At the SCAN level, rock-salt sodium bromide shows an elastic constant C44 of 10.9 GPa and an elastic constant C66 of 10.9 GPa. Experiment gives it a C44 of 10.15 GPa (single crystal, 298 K).
At the LAK level, sodium iodide in Fm-3m, no. 225 shows an elastic constant C44 of 8.5 GPa and an elastic constant C66 of 8.5 GPa. Experimentally, it has a C44 of 7.36 GPa (rocksalt).